According to r2SCAN+rVV10, the (201) surface of scandium telluride ScTe2 in Pa-3 (remark: perhaps lowered by a distortion) has a surface energy of 0.30 J/m². At the r2SCAN+rVV10 level, the (101) surface of LiAlSiTe4 in I-4 (remark: perhaps lowered by a distortion) shows a surface energy of 0.50 J/m². According to DFT-PBEsol, the (105) surface of SrPd2Bi2 intermetallic in I4/mmm (remark: perhaps lowered by a distortion) has a surface energy of 0.45 J/m². According to DFT (r2SCAN), the (11-3) surface of neodymium rhenium boride Nd2Re3B6 in C2/c has a surface energy of 2.06 J/m². At the DFT (r2SCAN) level, the (106) surface of Zn4GeS6 in I-42d (remark: may be polar) shows a surface energy of 0.67 J/m². At the r2SCAN+rVV10 level, the (310) surface of MgNi3B in Pm-3m shows a surface energy of 2.22 J/m². At the DFT (r2SCAN) level, the (211) surface of Ta3Ru8Al3Sn2 intermetallic in Pm-3m shows a surface energy of 2.73 J/m². At the r2SCAN+rVV10 level, the (10-11) surface of B3S3Cl3 in P6_3/m shows a surface energy of 0.09 J/m². At the r2SCAN+rVV10 level, the (101) surface of lithium zinc indium sulfide LiZn3InS5 in P1 shows a surface energy of 0.71 J/m². According to r2SCAN+rVV10, the (21-31) surface of aluminum iridium telluride Al3IrTe6 in P-31c has a surface energy of 0.37 J/m². According to DFT (r2SCAN), the (011) surface of Zn7Ge(SH)8Cl8 in P1 (remark: perhaps lowered by a distortion) has a surface energy of 0.23 J/m². At the DFT (r2SCAN) level, the (100) surface of In2GaBAs4 in I-4 shows a surface energy of 0.88 J/m². At the r2SCAN+rVV10 level, the (10-17) surface of yttrium hypocarbide electride shows a surface energy of 1.14 J/m². According to DFT (r2SCAN), the (211) surface of Mg8PtCd7Sn16P32 in P-4 (remark: may be polar) has a surface energy of 0.85 J/m². According to DFT (r2SCAN), the (100) surface of CsBaBiTeO6 in F-43m (remark: may be polar) has a surface energy of 0.77 J/m². According to DFT (r2SCAN), the (10-12) surface of ruthenium iridium boride Ru2Ir3B3 in P6_3/mmc has a surface energy of 2.52 J/m². According to DFT (r2SCAN), the (001) surface of magnesium scandium oxide Mg5Sc2O8 in Immm has a surface energy of 0.96 J/m². According to DFT (r2SCAN), the (110) surface of zirconium tungsten ruthenium boride Zr2WRu5B2 in P4/mbm has a surface energy of 3.05 J/m². According to r2SCAN+U+rVV10, the (001) surface of CuCrO4 in P-1 has a surface energy of 0.25 J/m². According to DFT (r2SCAN), the (112) surface of Sc2Fe2RuAl intermetallic in Cmcm has a surface energy of 1.93 J/m². At the DFT (r2SCAN) level, the (101) surface of Sb2O(SO4)(TeO3) in P-1 shows a surface energy of 0.45 J/m². At the DFT (r2SCAN) level, the (101) surface of TaW2Co2NiB3 in Pnma (no spin) shows a surface energy of 3.80 J/m². According to r2SCAN+rVV10, the (01-2) surface of Cs12Ag5BiCuV5Te24 in P1 (remark: perhaps lowered by a distortion) has a surface energy of 0.22 J/m². At the r2SCAN+rVV10 level, the (001) surface of Cs4ZnSe3 in P-1 shows a surface energy of 0.20 J/m².